Calculated properties

trigonal GaO3Si in P-31m, #162, +0.75% shear deformation between [1-100] and [0001] by r²SCAN -> harmonic mean of the directional hole effective masses 0.604 m0, E_strained − E_unstrained 0.059 meV per atom, shear component of the stress tensor 0.222 GPa
monoclinic ordered AlSe0.5S0.5 in Cm, #8 by SCAN -> CBM effective mass 0.48 m0